Simulation summary

Ag2TiN2 (P-3m1) by r2SCAN => volume 12.5 Å³ per atom
MgCdCu$_{3}$Sn (P6$_{3}$mc) by PET-OMAD-S (machine-learned potential) => c$_{44}$ 21.59 GPa, Poisson's ratio (Voigt–Reuss–Hill average) 0.355, polycrystalline longitudinal sound velocity 4.158 km/s, speed of sound (shear waves, polycrystal) 1.971 km/s, Θ$_{D}$ (elastic) 262.8 K
Zr$_{4}$ZnC$_{2}$Bi (P$\bar{6}$m2) by MS0 => density of states within about 0.2 eV of the Fermi energy 0.548 states/eV per atom
Cd$_{4}$ZnSTeSe$_{3}$ (C2), +2.4% [010] uniaxial strain by Stillinger-Weber (force field) => volume 27.5 Å³ per atom
Li$_{2}$BeSn (F$\bar{4}$3m) by HSE06 => formation energy from the elements -0.20 eV atom⁻¹
SnB2VO6 (R-3) by PBEsol+DMFT => maximum PM-phase persistent d-shell moment 0.996 μ_B, largest unscreened (instantaneous) d-shell local moment 1.527 μ_B
Zr2Nb2B3 (C2/m) by PBEsol+DMFT => calculated VBM–CBM gap 0.00 eV
BaInO$_{3}$ (Pm$\bar{3}$m) by MACE-MPA-0 (machine-learned potential) => polycrystalline longitudinal sound velocity 5.049 km/s, speed of sound (shear waves, polycrystal) 2.609 km/s, Θ$_{D}$ (elastic) 347.5 K
LaBiS (P4/nmm), -2.4% biaxial strain parallel to (001) by PBEsol (remark: doubtful: the k-mesh, or the interpolation on it, may be too coarse) => density of states within about 0.2 eV of the Fermi energy 0.125 states/eV per atom
RuRhAl (Cmcm) by PBEsol => volume 13.7 Å³ per atom
Ni$_{2}$SbAsO$_{8}$ (Imm2) by mBEEF => net magnetic moment μ 0.17 μ_B/atom
Sn5SSe4 (C2/m), at 1.5 GPa by r2SCAN => volume 26.0 Å³ per atom